[r2SCAN meta-GGA] Ba2ScPd4Sb3 [C222], La substituting for Ba, 1 in 6: density of states within about 0.4 eV of the Fermi level = 0.533 states/eV per atom